Task: estimate the DFT-r2SCAN result for Ti₂MoAlN₂ in Imm2, no. 44.
Answer: minimum optical phonon frequency ω_min at the Γ point (imaginary modes negative) 137.1 cm⁻¹